Simulation summary

Crystal & Symmetry & Method & Result \\
\hline
CrLiNaCl6 & P312, #149 & r²SCAN+U & site moments (Cr) 2.51 μB; site moments (Cl) -0.11 μB \\
V4Al2CN & P-3m1 & r2SCAN meta-GGA & calculated band gap 0.00 eV \\